First-principles data

## Zn diffusion along the Σ7 (321)[-111] symmetric tilt grain boundary in fcc Al
PBEsol results
remark: the same calculation in r2SCAN missed its lab check
energy penalty for substitutional occupancy by Zn relative to its most stable state there: 0.00 eV
energy of the Zn–vacancy pair on the Al lattice sites above the Zn ground-state configuration there: 0.35 eV
excess energy of interstitial or interstitialcy Zn over the most favorable Zn state there: 0.25 eV